The O-Sn pair (O_i–Sn_In) in c-In2O3 (defect charge -1, In site with CN = 6, host d(In–O) = 2.13–2.23 Å) was studied in r2SCAN, where its net atomic charge from Bader analysis for one O atom 3.3 Å from the center of the defect equals -1.28 e, its average partial charge from Bader analysis of 2 oxygen atoms 3.4 Å away from the defect center equals -1.28 e, its net atomic charge from Bader analysis for one In atom 3.4 Å from the center of the defect equals 1.93 e and its net atomic charge from Bader analysis for one In atom 3.5 Å from the center of the defect equals 1.93 e. the gas-phase dissociation TiCl4(PMe3)⁺ → TiCl3(PMe3) + Cl⁺ was studied in ωB97M-V//ωB97X-D3(BJ) (remark: not checked against measurements), where its ΔE_diss(0 K) equals 7.72 eV. A surface W atom (bonded to 10 W, and to C and O of the adsorbate; 0.1 Å above the adsorbate-free surface's top heavy atom; one of 2 alike) beside the adsorbed product of the step CoCp(CO)2 → Co(C5H5)(CO)* + CO* on clean W(110) (at a coverage of 0.88/nm²) was studied in r2SCAN on r2SCAN+rVV10 geometries (remark: the product may have lower forms), where its Q_Bader of W (ground state) equals 0.37 e, its net Bader charge of the core-ionized tungsten atom, core-hole charge included equals -0.18 e and its highest minus lowest initial-state W 4f7/2 core-level shift (CLS) among like atoms equals 0.24 eV. The reaction Zr* + 4 F* + SiI4(g) → Zr vacancy + ZrF3I(g) + SiFI3(g) at a top Zr atom (originally bonded to 6 F) on β-ZrF4(100) slab (surface area of 1.54 nm² per cell) was studied in RPBE//r2SCAN+rVV10 (remark: r2SCAN+rVV10 missed its lab check on which materials etch), where its overall energy of reaction per atom etched equals 0.52 eV. Within transition-state theory on rev-vdW-DF2//r2SCAN+rVV10, Mo(C6H6)2 adsorbed on a full inhibitor layer of acetylacetone (enol) (bound by Hacac + OH* → C5H7O2* + H2O; 3.6 per nm²), less one molecule per cell, on amorphous Al2O3 with 7.2 OH per nm² (1.11 nm² cell) (remark: not checked against measurements; a structure isn't fully relaxed; one patch of a glass that a learned potential made; the slab has a lower form; with estimated vibrations) is found to have an Arrhenius E_des for intact molecular desorption at 250 °C of 0.38 eV, a decadic logarithm of the molecular desorption rate constant in s⁻¹ at 150 °C of 11.9 and a decadic logarithm of the molecular desorption rate constant in s⁻¹ at 250 °C of 12.8. F incorporated on the O sublattice (FO) in monoclinic HfO2 (charge 0, spin 1/2, on the O site with 3 Hf at a mean 2.08 Å, about C1 symmetry, nucleus: Hf with 7 O at 2.04 to 2.25 Å, 3.53 Å from the atom with the most spin) was studied in DD-PBE0 on HSE06 geometries (remark: hardly checked against measurements for such a metal; the orbital term is left out, and may be large; the isotropic part lacks core polarization), where its isotropic hyperfine coupling constant of ¹⁷⁷Hf equals 11.4 MHz and its axial part (A∥ − A_iso)/2 of the ¹⁷⁷Hf hyperfine tensor equals -0.35 MHz. Within DD-r2SCAN + one-dimensional multiphonon theory with HSE06 coupling, Ru incorporated on the Al sublattice (RuAl) in AlN (spin magnetic moments of 1 and 0 μB in charge states +2 and +1, respectively) (remark: from an extrapolated curve; other routes probably dominate; such values missed their lab check badly, and real capture can be far faster) is found to have a direct NMP hole capture cross section, 300 K, charge state +1 of 2.7e-23 cm². the gas-phase ligand-exchange reaction NbCl5 + AlH(CH3)2 → NbHCl4 + Al(CH3)2Cl was studied in CCSD(T)//ωB97X-D3(BJ) (remark: not checked against measurements), where its H(products) − H(reactants) at 298 K equals -71.9 kJ/mol. Bi incorporated on the Si sublattice (BiSi) in 4H-SiC (4H, hexagonal Si site, charge state +1) was studied in r2SCAN, where its off-center displacement of Bi equals 0.01 Å. A Ga atom (bonded to 5 O at 1.84 to 2.24 Å) in amorphous mixed oxide of indium, gallium and zinc in the atomic proportions 2:2:1 (undefected host, quenched structure no. 1) was studied in LAK on r2SCAN geometries (remark: such values missed their lab check; a learned potential made the glass), where its ⁷¹Ga NMR quadrupolar coupling parameter C_Q equals -18.3 MHz. Within HSE06, vanadium incorporated on the La sublattice in A-La2O3 (charge-state-specific ground-state geometry) (remark: the supercell may bias an open shell's anisotropy; not checked against measurements) is found to have a change in defect formation energy at -1.5% volumetric strain under hydrostatic deformation, charge state +1, Fermi level at the VBM of -8 meV, a change in defect formation energy at +1.5% volumetric strain under hydrostatic deformation, charge state +1, Fermi level at the VBM of -12 meV, an E_form(ε_biax = -2%) − E_form(ε_biax = 0), (001) plane, q = +1, E_F = E_V of -372 meV, an E_form(ε_biax = +2%) − E_form(ε_biax = 0), (001) plane, q = +1, E_F = E_V of 324 meV, a ΔE_form (-1% strain, uniaxial stress ∥ [100], q = +1, E_F at VBM, most stable orientation) of -4 meV and a ΔE_form (+1% strain, uniaxial stress ∥ [100], q = +1, E_F at VBM, most stable orientation) of 31 meV. Within CCSD(T)//PBE0-D3(BJ), the gas-phase reaction P(OEt)3 → P(OEt)2 + OEt (remark: not checked against measurements) is found to have a reaction enthalpy for bond cleavage at 298 K of 392.9 kJ/mol. Within r2SCAN, C incorporated on the O sublattice (CO) in β-Ga2O3 (3-coordinate O site, mean O–Ga bond length 1.91 Å, spin-only moments 0 μB (charge +2) and 1 μB (charge +1), charge +1 in a higher-lying local minimum) (remark: one charge is never the lowest (negative U); such values missed their lab check) is found to have an E(q = +2, R_eq of q = +1) − E(q = +2, R_eq of q = +2) of 1.29 eV, a dimensionless Huang–Rhys coupling constant S for the defect relaxing in charge state +2 from its charge +1 geometry of 33, an effective vibrational energy ħΩ of the charge +2 state along the +2/+1 configuration coordinate of 34 meV, an E(q = +1, R_eq of q = +2) − E(q = +1, R_eq of q = +1) of 1.20 eV, a dimensionless Huang–Rhys coupling constant S for the defect relaxing in charge state +1 from its charge +2 geometry of 33 and an effective vibrational energy ħΩ of the charge +1 state along the +2/+1 configuration coordinate of 31 meV. Within r2SCAN+rVV10, benzene adsorbed on TiN(111), with a full layer of O in the places of the next N, and H on one O in three (undissociated, 1.08 molecules/nm²) (remark: not checked against measurements; an idealized termination) is found to have an adsorbate binding energy E_b (more negative = stronger binding) of -0.55 eV. An O atom (neighbours Zn at 1.91 Å (which has 4 O), In at 2.04 Å (5 O), In at 2.10 Å (5 O); 3.45 Å from the defect) at an O vacancy holding one H (charge -1; as H on metal; the missing O was bonded to 2 In and 1 Ga; nearest metals Ga at 2.0 Å, In at 2.7 Å, In at 3.0 Å, In at 3.1 Å and In at 3.4 Å) in amorphous mixed oxide of indium, gallium and zinc in the atomic proportions 10:1:1 was studied in HSE06 on r2SCAN geometries (remark: such values missed their lab check; a learned potential made the glass; it may ionize in a larger cell; metals trap two of the electrons, and in HSE06 such forms are almost never as stable as charge +1; includes a lasting rearrangement of the glass), where its ¹⁷O quadrupolar coupling constant C_Q equals 5.59 MHz and its quadrupolar asymmetry equals 0.45. the first transition state for cleavage of the Si-N bond in the silicon nitride cluster model Si(NH2)2F-NHSiH3 by aqueous OH⁻ (4 further explicit waters, etchant at 1 mol/L, associative path; at this point: Si-O forms) was studied in ωB97M-V/SMD//B3LYP-D4, where its Si–N(leaving group) Wiberg bond index equals 0.79, its IAO net charge q(Si) of the central atom equals 1.84 e, its IAO charge on the leaving N equals -1.20 e and its Wiberg index for the partially formed Si-O bond equals 0.08. rock-salt LuS (Fm-3m) ((111) surface orientation, in-plane transport direction orthogonal to [10-1], no grain boundaries, purely diffuse surface scattering) was studied in r2SCAN + a Boltzmann size-effect model (remark: not checked against measurements; its bulk resistivity comes from a calculation that missed its lab check; the phonons aren't converged), where its resistivity at 295 K for a film thickness of 5 nm equals 36.9 μΩ·cm, its resistivity at 295 K for a film thickness of 10 nm equals 31.1 μΩ·cm and its resistivity at 295 K for a film thickness of 20 nm equals 28.5 μΩ·cm. Within LAK on r2SCAN geometries, an In atom (bonded to 4 O; 3.59 Å from the defect) at an O vacancy holding one H (charge +1; as H on metal; the missing O was bonded to 2 In and 1 Ga; nearest metals Ga at 1.7 Å, In at 2.1 Å, Zn at 3.3 Å, In at 3.4 Å and In at 3.6 Å) in reduced-density amorphous InGaZnO4 (ρ = 4.75 g cm⁻³) (remark: such values missed their lab check, which had only other elements; a learned potential made the glass; includes a lasting rearrangement of the glass) is found to have a ¹¹⁵In NQCC (C_Q) of -194 MHz. Within ωB97M-V//ωB97X-D3(BJ), the gas-phase dissociation SiH2(PMe3) → SiH(PMe3) + H (remark: not checked against measurements) is found to have a BDE at 0 K of 3.28 eV. the gas-phase dissociative electron attachment e⁻ + AlH3(OMe2) → AlH3⁻ + Me2O was studied in r2SCAN-D4//ωB97X-D3(BJ) (remark: not checked against measurements), where its reaction threshold energy from thermochemistry at 0 K equals 0.44 eV. An H atom (neighbours Ga at 1.56 Å (which has 3 O), Zn at 1.93 Å (3 O); nearest O at 2.52 and 2.70 Å) at an O vacancy holding two H (charge +2; as one H on metal and a hydroxyl; the missing O was bonded to 1 In, 1 Ga and 2 Zn; nearest metals Ga at 1.7 Å, Zn at 2.1 Å, Zn at 2.3 Å, In at 2.8 Å and Ga at 3.5 Å) in amorphous In-Ga-Zn oxide (In:Ga:Zn = 1:3:2) was studied in HSE06 on r2SCAN geometries (remark: such values missed their lab check, which had only other elements; a learned potential made the glass), where its ²H NMR quadrupolar coupling parameter C_Q equals 0.086 MHz and its quadrupolar asymmetry equals 0.14. Within RPBE on rescaled r2SCAN geometries, H_i migration in IrO2 (P42/mnm) (remark: not checked against measurements) is found to have an E_m along [001] (no ZPE) of 0.89 eV and a migration energy E_m along [001] including r2SCAN ZPE of 0.74 eV. gaseous PtOCl (name: chlorooxoplatinum) was studied in CCSD(T)//ωB97X-D3(BJ) (remark: not checked against measurements), where its vertical photodetachment energy of the anion equals 3.90 eV. A N-on-Si antisite (NSi) in β-Si3N4 (spin-polarized, total moment 1 μB at charge state 0 and 0 μB at charge state -1, not the lowest-energy structure but a metastable one at charge state 0) was studied in HSE06 + one-dimensional multiphonon theory (remark: from an extrapolated curve; other routes probably dominate; such values missed their lab check badly, and real capture can be far faster), where its direct NMP hole capture cross section, 300 K, charge state -1 equals 3e-15 cm², its direct NMP hole capture cross section, 150 K, charge state -1 equals 5.4e-15 cm², its direct NMP hole capture cross section, 450 K, charge state -1 equals 2.7e-15 cm², its nonradiative hole capture coefficient at 300 K, direct multiphonon emission, for a centre initially in charge state -1 equals 3.5e-08 cm³/s and its activation energy of the hole capture cross section near 300 K for charge state -1 equals -0.01 eV. MoCl5 adsorbed on a full inhibitor layer of aniline (bound by aniline → C6H6N* + H*; 2.7 per nm²) on NiSi(010) without adsorbates, in the Pnma convention that takes b as the shortest axis (A = 1.13 nm² per cell) was studied in transition-state theory on rev-vdW-DF2//r2SCAN+rVV10 (remark: not checked against measurements; the slab has a lower form; with estimated vibrations), where its Arrhenius E_des for intact molecular desorption at 400 °C equals 1.90 eV, its decadic logarithm of the molecular desorption rate constant in s⁻¹ at 250 °C equals -0.8, its decadic logarithm of the molecular desorption rate constant in s⁻¹ at 400 °C equals 3.3 and its decadic logarithm of the molecular desorption rate constant in s⁻¹ at 550 °C equals 5.9. Within rev-vdW-DF2, CH3C(CH2)OH* → CH2C(CH2)OH* + H* on Ni(111) is found to have a r(C···H) of the scissile bond in the transition structure of 1.49 Å, an abs(ν_imag) at the TS, rigid slab of 929 1/cm, a net Bader charge of the adsorbate at the transition state of -0.26 e and an E_ZPE(TS) − E_ZPE(IS) of -0.16 eV. Within r2SCAN-D4/SMD//B3LYP-D4, the aqueous cleavage of the Si-O bond of Si(OSiH3)2(OCH3)-OSiH3 (a cluster model of SiO2) by water (helped by H3PO4) (3 further explicit waters, etchant at 1 mol/L, associative path) (remark: this method missed its lab check; the change with temperature is unreliable) is found to have a log10 of the reaction rate per bond in 1/s from the Eyring equation at 80 °C with 1 M etchant of -3.5 and a log10 of the reaction rate per bond in 1/s from the Eyring equation at 160 °C with 1 M etchant of -2.6. Within PBE0-D3(BJ)/SMD//B3LYP-D4, the aqueous reaction H2O + Si(OH)3(OSiF2(OSi(OH)3)) → Si(OH)4 + Si(OH)3(OSiF2(OH)) (undissociated molecules at 1 mol/L in pure water, no explicit solvent) (remark: checked against only a few measurements) is found to have a ΔG at 25 °C of 7.0 kJ/mol. Within r2SCAN, Co on Ta's site in TaC (Fm-3m) is found to have a Co Bader charge of 0.85 e, a local magnetic moment on Co of 1.90 μ_B, an Ω_rel of -1.9 Å³ and a minimum Co-C distance of 2.25 Å. Within transition-state theory on HSE06-D3(BJ)//r2SCAN+rVV10, the reaction Br* + H* → HBr(g) (recombinative desorption) at an adatom and the nearest rest atom (Si-Br and Ge-H) on otherwise clean adatom-reconstructed Si(111)-2×2 surface (A = 1.54 nm² per surface cell) (remark: r2SCAN+rVV10 missed its lab check on barriers; the products lie above the transition state; the saddle may be that of another motion) is found to have a lg(k/s⁻¹) at 400 °C of -0.9, a lg(k/s⁻¹) at 600 °C of 2.4, a lg(k/s⁻¹) at 800 °C of 4.4 and a lg(k/s⁻¹) at 1000 °C of 5.8. Within RPBE//rev-vdW-DF2, the reaction CH3NCCH* → CH2NCCH* + H* on Ru(10-11) is found to have an E_a from the adsorbed reactant of 0.87 eV. Within rev-vdW-DF2, the reaction CH3CHCHC* → CH2CHCHC* + H* on Si-terminated ZrSi2(021) (axes c < a < b) is found to have a r(C···H) of the scissile bond in the transition structure of 1.46 Å, an abs(ν_imag) at the TS, rigid slab of 863 1/cm, a net Bader charge of the adsorbate at the transition state of -1.60 e and an E_ZPE(TS) − E_ZPE(IS) of -0.18 eV.